Computed values

r2SCAN run on monoclinic Fe3IrP8 in P2/m finished: field gradient Vzz (Ir) = 38.3 ×10²¹ V/m², field gradient's asymmetry (Ir) = 0.84, quadrupole coupling size (Ir) = 755 MHz, highest NQR line (Ir) = 419 MHz
r2SCAN run on CaTiIr2Si in I-4m2 finished: field gradient Vzz (Ir) = -32.5 ×10²¹ V/m², field gradient's asymmetry (Ir) = 0.69, quadrupole coupling size (Ir) = 642 MHz, highest NQR line (Ir) = 345 MHz
r2SCAN run on hexagonal GaNiPt in P63/mmc finished: field gradient Vzz (Pt) = -14.7 ×10²¹ V/m², field gradient's asymmetry (Pt) = 0.00
r2SCAN run on orthorhombic Al5LaNiPt in Imm2 finished: field gradient Vzz (Pt) = 3.20 ×10²¹ V/m², field gradient's asymmetry (Pt) = 0.07
r2SCAN run on PdCu2Au in I4/mmm finished: field gradient Vzz (Au) = 9.55 ×10²¹ V/m², field gradient's asymmetry (Au) = 0.00, quadrupole coupling size (Au) = 126 MHz, highest NQR line (Au) = 63.2 MHz
r²SCAN+rVV10 run on monoclinic AsF7Hg in P21/c finished: field gradient Vzz (Hg) = -32.7 ×10²¹ V/m², field gradient's asymmetry (Hg) = 0.15, quadrupole coupling size (Hg) = 306 MHz, highest NQR line (Hg) = 153 MHz
r2SCAN run on tetragonal PtRh3Sb4Sr2 in P-4m2 finished: field gradient Vzz (Pt) = 5.43 ×10²¹ V/m², field gradient's asymmetry (Pt) = 0.00
r2SCAN run on tetragonal Cl4K2O2Os in I4/mmm finished: field gradient Vzz (Os) = -70.9 ×10²¹ V/m², field gradient's asymmetry (Os) = 0.00
r2SCAN run on YPd14Au in P4/mmm finished: field gradient Vzz (Au) = 1.51 ×10²¹ V/m², field gradient's asymmetry (Au) = 0.00, quadrupole coupling size (Au) = 19.9 MHz, highest NQR line (Au) = 9.96 MHz
r²SCAN+rVV10 run on orthorhombic AuCs4I3 in Cmmm finished: field gradient Vzz (Au) = -0.59 ×10²¹ V/m², field gradient's asymmetry (Au) = 0.85, quadrupole coupling size (Au) = 7.85 MHz, highest NQR line (Au) = 4.37 MHz
r2SCAN run on hexagonal Al3AuIrNiZr3 in P-6 finished: field gradient Vzz (Ir) = 43.9 ×10²¹ V/m², field gradient's asymmetry (Ir) = 0.00, quadrupole coupling size (Ir) = 866 MHz, highest NQR line (Ir) = 433 MHz
r2SCAN run on tetragonal Ge4Ir3Mg2Pt in P-4m2 finished: field gradient Vzz (Pt) = 20.6 ×10²¹ V/m², field gradient's asymmetry (Pt) = 0.00
r2SCAN run on orthorhombic Hg in Cmmm finished: field gradient Vzz (Hg) = -7.41 ×10²¹ V/m², field gradient's asymmetry (Hg) = 0.10, quadrupole coupling size (Hg) = 69.3 MHz, highest NQR line (Hg) = 34.7 MHz
r²SCAN+rVV10 run on hexagonal AuBi2Ca3Sn3 in P-62m finished: field gradient Vzz (Au) = -6.16 ×10²¹ V/m², field gradient's asymmetry (Au) = 0.00
r2SCAN run on tetragonal AuCu4Zn8 in I4/mmm finished: field gradient Vzz (Au) = -1.38 ×10²¹ V/m², field gradient's asymmetry (Au) = 0.00
r2SCAN run on orthorhombic Al3HfIr2PdZr2 in Amm2 finished: field gradient Vzz (Hf) = 18.0 ×10²¹ V/m², quadrupole coupling size (Hf) = 1466 MHz, highest NQR line (Hf) = 314 MHz
r2SCAN run on monoclinic Ge4IrPd3 in Pm finished: field gradient Vzz (Ir) = -9.24 ×10²¹ V/m², field gradient's asymmetry (Ir) = 0.70, quadrupole coupling size (Ir) = 182 MHz, highest NQR line (Ir) = 98.3 MHz
r2SCAN run on tetragonal AcAl4OsSi2 in P4/mmm finished: field gradient Vzz (Si) = 1.64 ×10²¹ V/m²
r2SCAN run on orthorhombic BaGaPtZn2 in Imm2 finished: field gradient Vzz (Pt) = -9.53 ×10²¹ V/m², field gradient's asymmetry (Pt) = 0.65
r2SCAN run on CaHg4F10 in I4/m finished: field gradient Vzz (Hg) = 0.59 ×10²¹ V/m², field gradient's asymmetry (Hg) = 0.94, quadrupole coupling size (Hg) = 5.49 MHz, highest NQR line (Hg) = 3.12 MHz
r2SCAN run on monoclinic Cu2Ni2PtZn2 in C2/m finished: field gradient Vzz (Pt) = -8.75 ×10²¹ V/m², field gradient's asymmetry (Pt) = 0.02
r2SCAN run on rhombohedral AuRh2Sc4 in R-3m finished: field gradient Vzz (Au) = -1.40 ×10²¹ V/m², field gradient's asymmetry (Au) = 0.00, quadrupole coupling size (Au) = 18.5 MHz, highest NQR line (Au) = 9.25 MHz
r2SCAN run on RbCrOsO6 in P312 finished: field gradient Vzz (Os) = 8.84 ×10²¹ V/m², field gradient's asymmetry (Os) = 0.32, quadrupole coupling size (Os) = 184 MHz, highest NQR line (Os) = 93.4 MHz
r2SCAN run on orthorhombic Ga2PtZr in Cmcm finished: field gradient Vzz (Pt) = 15.7 ×10²¹ V/m², field gradient's asymmetry (Pt) = 0.25
r2SCAN run on orthorhombic EuLaPt2 in Amm2 finished: field gradient Vzz (Eu) = 1.12 ×10²¹ V/m², field gradient's asymmetry (Eu) = 0.64
r2SCAN run on CaPt4Ge12 in Im-3 finished: field gradient Vzz (Pt) = 6.30 ×10²¹ V/m², field gradient's asymmetry (Pt) = 0.00
r2SCAN run on Pd14AuGe in Amm2 finished: field gradient Vzz (Au) = 13.9 ×10²¹ V/m², field gradient's asymmetry (Au) = 0.17, quadrupole coupling size (Au) = 184 MHz, highest NQR line (Au) = 92.4 MHz
r2SCAN run on orthorhombic Ga2IrTi in Cmcm finished: field gradient Vzz (Ir) = 14.5 ×10²¹ V/m², field gradient's asymmetry (Ir) = 0.37
r2SCAN run on orthorhombic AuRuScZn in Pmmm finished: field gradient Vzz (Au) = 27.4 ×10²¹ V/m², field gradient's asymmetry (Au) = 0.16, quadrupole coupling size (Au) = 362 MHz, highest NQR line (Au) = 182 MHz
r²SCAN+rVV10 run on monoclinic Br4Cl4Hg2PdRb2 in C2/m finished: field gradient Vzz (Hg) = -47.9 ×10²¹ V/m², field gradient's asymmetry (Hg) = 0.26
r2SCAN run on orthorhombic Nb14PtRu in Cmmm finished: field gradient Vzz (Pt) = 16.6 ×10²¹ V/m², field gradient's asymmetry (Pt) = 0.59
r2SCAN run on orthorhombic B2CeOs2 in Fddd finished: field gradient Vzz (Os) = 35.5 ×10²¹ V/m², field gradient's asymmetry (Os) = 0.44, quadrupole coupling size (Os) = 738 MHz, highest NQR line (Os) = 381 MHz